Simulation summary

According to r²SCAN+rVV10, C23H38N2O (C2) has an electron effective mass m* of 1.40 mₑ.

According to r²SCAN+rVV10, CuZn2GaTe4 (I-42m) has an electron effective mass m* of 0.23 mₑ.

According to r²SCAN+rVV10, ZrSnS4 (C2/m) has an electron effective mass m* of 0.48 mₑ.

According to r²SCAN+rVV10, Fr3H2Cl (P-3m1) has an electron effective mass m* of 0.45 mₑ.

At the r²SCAN+rVV10 level, NbOBr2Cl (C2) shows an electron effective mass m* of 6.30 mₑ.

According to r²SCAN+rVV10, Rb2HgPdCl6 (I4/mmm) has an electron effective mass m* of 0.60 mₑ.

At the r²SCAN+rVV10 level, anti-K2NiF4-type Sr4P2O shows an electron effective mass m* of 0.33 mₑ.

At the r²SCAN+rVV10 level, FrMgP (P4/nmm) shows an electron effective mass m* of 0.32 mₑ.

At the DFT-r2SCAN level, SrSi(PO4)2 (C2/m) shows an electron effective mass m* of 0.52 mₑ.

According to DFT-r2SCAN, RbYBe2F8 (C2/m) has an electron effective mass m* of 0.71 mₑ.

At the r²SCAN+rVV10 level, Cs2Ce2ZrSe6 (C2/m) shows an electron effective mass m* of 1.10 mₑ.

According to r²SCAN+rVV10, Ba3SrS4 (P4/mmm) has an electron effective mass m* of 0.46 mₑ.